DFT results

tetragonal Ti2Co3Al3 [P4mm], neutral cobalt monovacancy (next to 2 Al, 6 Co and 4 Ti), 32-atom cell, from the pure elements by DFT (r2SCAN) -> ΔEf 1.32 eV
Ca2ScPd3, (101) film, about 10 Å thick (on the ordered crystal's own axes), with La for the outermost Ca by DFT (LDA) -> E_vac − EF 3.31 eV
tetragonal Mg4In4Sn(001) surface [I4/mmm], 4.4 Å film by HSEsol (remark: doubtful: it includes the strain energy of another functional's geometry) -> surface energy per unit area 0.65 J/m2
Sb2AsS2 [C2/m], W substituting for As, 1 in 6 by r²SCAN+D3(BJ)-ATM+SOC -> energy of substitution 3.59 eV
Ni4InSn6 [I-42m], (001) surface, 9.4 Å film by hybrid DFT (HSE06) -> E_vac − EF 4.47 eV
hexagonal MgCuP(11-20) surface [P6_3mc], 9.9 Å film by DFT-PBEsol (remark: doubtful: the cells may differ in a second way, such as a distortion that only some of them made, so their differences needn't come from the stated change) -> ionisation energy 4.00 eV
Al6P5Sb [C2], (100) surface, 11.8 Å film by hybrid DFT (HSE06) -> mean nearest-neighbor separation 2.370 Å, geometric slab thickness excluding atomic radii 10.23 Å, shortest nearest-neighbor distance 2.327 Å
trigonal Ta3Co6AsP5 [P31m], middle pair by DFT-PBEsol -> electronic DOS in a window of about ±0.4 eV centered on the Fermi energy 0.597 states/eV per atom, pair interaction energy (negative = attractive) -0.031 eV
monoclinic AgZnGaTe3(010) surface [Cm], 10.8 Å film by PBEsol+D3(BJ) (remark: doubtful: it includes the strain energy of another functional's geometry) -> surface energy per unit area 0.53 J/m2
In2S3 [R-3c], Re substituting for In, 1 in 12 by BLYP (remark: doubtful: it includes the strain energy of another functional's geometry) -> energy of substitution 1.07 eV
VNi7 [P-6m2] by DFT (r2SCAN) -> lattice constant a 4.949 Å, lattice parameter c 4.008 Å
CoNi2Al2, (10-11) film, about 9 Å thick (on the ordered crystal's own axes), with Cu for the outermost Al by DFT (r2SCAN) (remark: doubtful) -> E_vac − EF 4.45 eV
PaO2 [Fm-3m], Nb substituting for Pa, 1 in 8 by DFT-PBEsol -> electronic DOS in a window of about ±0.4 eV centered on the Fermi energy 1.077 states/eV per atom
tetragonal Ni8In2Bi [P4/mmm], platinum substitutional on nickel (site 2 of 3), 1 in 32 by MACE-MPA-0 (machine-learned potential) -> energy of substitution -0.53 eV
orthorhombic TaRuCoPt [Pmmm], rhodium substitutional on cobalt, 1 in 8 by DFT (r2SCAN) -> electronic DOS in a window of about ±0.4 eV centered on the Fermi energy 0.634 states/eV per atom
trigonal potassium hexafluororhodate(IV) (K2RhF6) [P-3m1] by DFT-PBEsol -> electronic DOS in a window of about ±0.4 eV centered on the Fermi energy 0.558 states/eV per atom, spin polarization near the Fermi level -59.76 %, maximum site-projected spin moment 0.525 Bohr magnetons
ZrS2I2 [P-1], sheet, 3 layers by MS0 -> electron affinity (EA) 4.52 eV
trigonal BaOsFeO6(11-20) surface [P312], 10.2 Å film by hybrid DFT (HSE06) (remark: doubtful) -> magnetic moment per atom 0.11 Bohr magnetons per atom
monoclinic ordered Mg0.5Cd0.5Te(010) surface [C2/m], 4.2 Å film by PET-MAD-S 1.6 (machine-learned potential) -> surface energy per unit area 0.28 J/m2
tetragonal CaCu2Zn2 [I4/mmm], silver substitutional on zinc, 1 in 10 by DFT (r2SCAN) -> electronic DOS in a window of about ±0.4 eV centered on the Fermi energy 0.414 states/eV per atom
orthorhombic ordered Cd0.5Zn0.5O(100) surface [Pna2_1], 11.8 Å film by DFT (r2SCAN) -> calculated energy band gap 0.72 eV
cubic Mg7TiH16 [Fm-3m], neutral titanium-on-magnesium antisite defect (site 2 of 2), 24-atom cell by PBEsol+DMFT -> largest paramagnetic-state d-shell local moment at long times 1.072 Bohr magnetons, largest instantaneous d-shell magnetic moment 1.867 Bohr magnetons
RhSn2 [I4/mcm], (101) surface, 10.6 Å film by r²SCAN+SOC -> E_vac − EF 4.44 eV
cubic U4Re7Si6 [Im-3m], aluminum substitutional on silicon, 1 in 12 by DFT-PBEsol -> electronic DOS in a window of about ±0.4 eV centered on the Fermi energy 0.906 states/eV per atom
hexagonal Ba2Al(10-10) surface [P-62m], 7.6 Å film by DFT (r2SCAN) -> E_vac − EF 2.06 eV
tetragonal RbAgC2(110) surface [P4/mmm], 12.6 Å film by hybrid DFT (HSE06) -> electron affinity (EA) 2.05 eV
hexagonal Ti7Co3 [P6_3mc], neutral hydrogen interstitial, 40-atom cell, Ti-rich by DFT-PBEsol -> ΔEf -0.55 eV
monoclinic Sc4FeTe(001) surface [C2/c], 10.1 Å film by r²SCAN+rVV10 -> electronic DOS in a window of about ±0.2 eV centered on the Fermi energy 0.928 states/eV per atom
AgSnBi [I4mm] by WC -> calculated energy band gap 0.00 eV
tetragonal VSiSb(100) surface [P4/nmm], 5.3 Å film by DFT-PBEsol -> calculated energy band gap 0.00 eV
monoclinic ordered Sb2S0.5Te2.5 [Cm], sheet, 1 layer by r²SCAN+D4 (remark: doubtful) -> electron affinity (EA) 4.15 eV
CaAuAl [P4/nmm], Sn substituting for Al, 1 in 8 by DFT (r2SCAN) -> lattice constant a 4.347 Å, lattice parameter c 7.132 Å, ⟨d⟩ from the doped site to its 4 NNs 2.749 Å, change in average atomic volume 1.670 %